Simulation summary

DFT (r2SCAN) run on GdRu₆SnC₂ (Fm-3m) finished: density = 10.87 g/cm³, signed distance to the hull of all other phases (positive above) = 115 meV/atom, cohesive energy Ec = 6.09 eV per atom, N(EF) = 0.46 per eV per atom
DFT (r2SCAN) run on Co3Ga2Sn (Cmmm) finished: density = 8.03 g/cm³, signed distance to the hull of all other phases (positive above) = 47 meV/atom, cohesive energy Ec = 3.93 eV per atom, N(EF) = 0.65 per eV per atom
r²SCAN+rVV10 run on La₅Pb₃I (P6₃/mcm) finished: density = 8.04 g/cm³, signed distance to the hull of all other phases (positive above) = -27 meV/atom, cohesive energy Ec = 4.51 eV per atom, N(EF) = 0.43 per eV per atom
DFT (PBE) run on KYbCl₃ (Pnma) finished: density = 3.55 g/cm³, signed distance to the hull of all other phases (positive above) = -25 meV/atom, cohesive energy Ec = 3.57 eV per atom
DFT (r2SCAN) run on CsAgTe (P6₃/mmc) finished: density = 5.39 g/cm³, cohesive energy Ec = 2.73 eV per atom
DFT (r2SCAN) run on GdRhC₆ (P-3m1) finished: density = 5.60 g/cm³, signed distance to the hull of all other phases (positive above) = 152 meV/atom, cohesive energy Ec = 6.94 eV per atom, N(EF) = 0.35 per eV per atom
DFT (r2SCAN) run on LiGe₂ (F-43m) finished: density = 4.28 g/cm³, signed distance to the hull of all other phases (positive above) = 247 meV/atom, cohesive energy Ec = 3.07 eV per atom, N(EF) = 0.77 per eV per atom
DFT (r2SCAN) run on Al(OH)F₂ (Cmm2) finished: density = 2.39 g/cm³, signed distance to the hull of all other phases (positive above) = 34 meV/atom, cohesive energy Ec = 5.01 eV per atom